First-principles data

- Mg2SeS3 (P21): r2SCAN+rVV10 mean atomic volume 19.6 Å³ per atom
- TlAsO2 (Pbcm): r2SCAN+rVV10 density ρ 7.20 g/cm3, energy above the lowest-energy combination of other phases 21 meV atom⁻¹, E_coh 3.93 eV atom⁻¹
- monoclinic ferroelectric Sn2P2S6: hybrid DFT (HSE06) computed bandgap energy 2.58 eV
- Tm2YSiO5N (Cmc21): DFT (r2SCAN) (remark: 4f moments left out) net magnetization 0.00 μB per atom